First-principles data

Compound & Symmetry & Method & Bulk modulus [GPa] \\
\hline
monoclinic Cd₂Sn₂AsSb₃ & C2 & DFT (PBEsol) & 45 \\
monoclinic Sn₂Mn₂S₃Te & Pm & MACE-MPA-0 (machine-learned potential) & 29 \\
rhombohedral Cd₅S₃Te₂ & R3m & PET-OMAD-S (machine-learned potential) & 49 \\
tetragonal MgCdSi₂Sb₄ & I4̄ & PET-OMAD-S (machine-learned potential) & 47 \\
Sn4GeSi3 & R3m & GFN1-xTB (tight binding) & 42 \\
TiMoSi2 & Pmm2 & PET-MAD-S 1.6 (machine-learned potential) & 162 \\
trigonal CuAsSe & P3̄m1 & DFT (PBEsol) & 75 \\
tetragonal SrPbWMoO₈ & I4̄ & PET-OMat-S (machine-learned potential) & 64 \\